DFT results

- a single Co adatom on Mo(100): transition-state theory on RPBE with PBEsol's prefactor (remark: the same calculation in r2SCAN+rVV10 missed its lab check on barriers; the program warned about an electronic state; functionals disagree on its spin; the prefactor is assumed, and may be tenfold off) rate per path of the adatom exchange mechanism with a surface-layer atom at 25 °C 2.2e-05 s⁻¹, rate per path of the adatom exchange mechanism with a surface-layer atom at 100 °C 0.063 s⁻¹, rate per path of the adatom exchange mechanism with a surface-layer atom at 250 °C 550 s⁻¹, rate per path of the adatom exchange mechanism with a surface-layer atom at 400 °C 84000 s⁻¹
- W adatom on Ru(10-10): transition-state theory on RPBE with PBEsol's prefactor (remark: the same calculation in r2SCAN+rVV10 missed its lab check on barriers; the program warned about an electronic state; the slab's magnetism may be an artefact; the prefactor is assumed, and may be tenfold off) rate per path of the adatom exchange mechanism with a surface-layer atom at 25 °C 9.4e-13 s⁻¹, rate per path of the adatom exchange mechanism with a surface-layer atom at 100 °C 7.9e-08 s⁻¹, rate per path of the adatom exchange mechanism with a surface-layer atom at 250 °C 0.032 s⁻¹, rate per path of the adatom exchange mechanism with a surface-layer atom at 400 °C 42 s⁻¹
- isolated W adatom on Cu(111) whose top layer contains In at a fraction of 1/4: transition-state theory on RPBE with r²SCAN+rVV10's prefactor (remark: not checked against measurements; the adatom is metastable, as it's lower once it enters or rearranges the surface; functionals disagree on its spin; the added element's arrangement is assumed; the prefactor is assumed, and may be tenfold off) rate per path of the adatom exchange mechanism with a surface-layer atom at 25 °C 41 s⁻¹, rate per path of the adatom exchange mechanism with a surface-layer atom at 100 °C 5600 s⁻¹, rate per path of the adatom exchange mechanism with a surface-layer atom at 250 °C 1.5e+06 s⁻¹, rate per path of the adatom exchange mechanism with a surface-layer atom at 400 °C 3.5e+07 s⁻¹
- lone W adatom on an Si-doped W(110) surface (1/4 of top-layer sites substituted): transition-state theory on r²SCAN+rVV10 (remark: not checked against measurements; the added element's arrangement is assumed; the prefactor is assumed, and may be tenfold off) rate per path of the adatom exchange mechanism with a surface-layer atom at 25 °C 950 s⁻¹, rate per path of the adatom exchange mechanism with a surface-layer atom at 100 °C 79000 s⁻¹, rate per path of the adatom exchange mechanism with a surface-layer atom at 250 °C 1.2e+07 s⁻¹, rate per path of the adatom exchange mechanism with a surface-layer atom at 400 °C 2e+08 s⁻¹